DFT results

Compound  Space group  Method  Remark  Result
trigonal Cu2ScGaO4  P-3m1  r2SCAN shifted to the HSE06 gap  -  refractive index extrapolated to infinite wavelength 2.15; ε_∞ 4.62; 589 nm refractive index 2.23; optical birefringence (λ → ∞) 0.174; birefringence at 589 nm 0.214; E_onset (direct absorption, α = 1/μm) 4.08 eV
monoclinic MgSc3Zr2N6  C2/m  r²SCAN  metallic, and in good metals electrons carry most of the heat  Pugh's ratio B/G 1.33; speed of longitudinal sound waves 9.25 km/s; S-wave velocity V_S 5.68 km/s; average sound velocity 6.26 km/s; Debye temperature θ_D 827 K; minimum lattice thermal conductivity 2.3 W m⁻¹ K⁻¹
K2ScTe3O12  R-3m  r²SCAN  -  g(E_F) 0.30 per eV per atom
Sc8GaSn2  C2/m  r²SCAN  -  average net Bader charge per Sc atom 0.99 e; average net Bader charge per Ga atom -2.83 e; average net Bader charge per Sn atom -2.57 e
Cu2SeCl2  C2/c  r²SCAN  -  Im ε_inter at ħω = 3 eV 2.6; Im ε_inter at ħω = 5 eV 2.5
tetragonal Cd2OTe  I-42d  r2SCAN shifted to the HSE06 gap  -  theoretical onset–gap separation (E_onset − E_gap) 0.19 eV; E_onset (direct absorption, α = 10/μm) 2.20 eV; direct-transition absorption coefficient α(589 nm) 9.3 per μm; ideal solar conversion efficiency of a 0.5 micron thick PV cell without phonon-assisted absorption 10.3 %
rhombohedral Ba2Pd6BiAs  R-3m  r²SCAN  -  reflectivity (450 nm) 45 %; reflectivity (550 nm) 51 %; reflectivity (633 nm) 50 %; reflectivity (650 nm) 49 %
orthorhombic La3Ga2Al9  Immm  r²SCAN  -  first-neighbor distance r(Ga–Al) 2.62 Å; shortest Al–Al bond length 2.67 Å; first-neighbor distance r(La–Ga) 3.22 Å; first-neighbor distance r(La–Al) 3.26 Å
HfCuGa2  P4/mmm  r²SCAN  -  ρλ along the worst axis 15.9 ×10⁻¹⁶ Ω m²
trigonal MgAg2ZnIn  P3m1  r²SCAN  -  ρλ along the worst axis 13.4 ×10⁻¹⁶ Ω m²
rhombohedral Gd6OsO12  R-3  r²SCAN  -  modulus of the Gd atomic spin moment with SO coupling 6.80 μB; modulus of the Os atomic spin moment with SO coupling 0.86 μB; total spin magnetization with SOC 15.85 μB per formula unit
monoclinic Rb2B2S7  C2/c  r2SCAN+rVV10 shifted to the HSE06 gap  -  refractive index extrapolated to infinite wavelength 2.04; ε_∞ 4.16; 589 nm refractive index 2.10; optical birefringence (λ → ∞) 0.289; birefringence at 589 nm 0.332; Abbe number 22